Simulation summary

According to CCSD(T)//PBE0-D3(BJ), the gas-phase reaction MoO2Cl2 + SiH4 → MoO2HCl + SiH3Cl (remark: not checked against measurements) has a one-step activation enthalpy at 298 K relative to the separated reactants of 105.0 kJ mol⁻¹.
According to PBE0-D3(BJ)//ωB97X-D3(BJ), the gas-phase dissociative electron attachment e⁻ + Zr(MeCp)2Me → Zr(MeCp)2 + CH3⁻ (remark: not checked against measurements) has a thermodynamic threshold energy at 0 K of 2.93 eV.
At the ωB97M-V//r²SCAN+rVV10 level, chlorotrimethylsilane adsorbed on methylated amorphous SiO2 (a model of SiOCH), with 2.8 Si-CH3 and 1.4 OH per nm² (1.45 nm² cell) (remark: not checked against measurements; one patch of a glass that a learned potential made; the slab may have a lower form) shows an adsorption energy for molecular (undissociated) adsorption, negative if favorable of -0.64 eV.
At the rev-vdW-DF2 level, the band of the C-C stretch of CH3 bonded to C (mixed with the skeletal bend at Zn bonded to C and two O; one mode per cell) at the reacting site after the step O-H* + ZnEt2 → O-ZnEt* + C2H6 on hydroxylated m-HfO2(-111) with 2.3 terminal and 2.3 bridging OH groups per nm² (cell covering 1.3 square nanometres) (remark: the product may have lower forms) shows an average interatomic distance in the bonds that stretch of 1.538 Å.
According to r²SCAN+rVV10, polar orthorhombic (Pca21) ZrO2 with Pb on 3.12% of the cation sites and compensating vacancies on 1.56% of the O sites (0 GPa, Zr31PbO63 quasirandom supercell, single configuration) (remark: not checked against measurements) has an a-axis length of 5.286 Å, a unit-cell edge b of 5.056 Å and a c lattice parameter of 5.100 Å.
At the r²SCAN-D4//ωB97X-D3(BJ) level, the gas-phase dissociative ionization e⁻ + BMe(NEtMe) → BMe + NEtMe⁺ (rearranged) + 2 e⁻ (remark: not checked against measurements) shows a thermodynamic threshold energy at 0 K of 9.67 eV.
At the PBEsol on r²SCAN geometries level, an extra Ti atom in amorphous TiSi (relaxed from the largest voids, mean over sites) (remark: not checked against measurements; a learned potential made the glass) shows an insertion energy relative to bulk Ti of -0.21 eV.
At the HSE06 ΔSCF on r²SCAN geometries level, an In atom (neighbours O at 2.07, 2.13, 2.15, 2.16, 2.24 and 2.37 Å; nearest metal Zn at 2.94 Å; 2.81 Å from the defect) at interstitial H (charge +1; as a hydroxyl; nearest metals In at 2.5 Å, In at 2.6 Å, In at 2.8 Å, Ga at 3.1 Å and In at 3.1 Å) in amorphous oxide with a metal composition of In:Ga:Zn = 4:1:1 (remark: not checked against measurements; a learned potential made the glass; without the cell's charged background, about 0.2 eV higher per unit of positive charge) shows an In 3d chemical shift in binding energy, referenced to the average of all In sites in the defect-free film of 0.15 eV.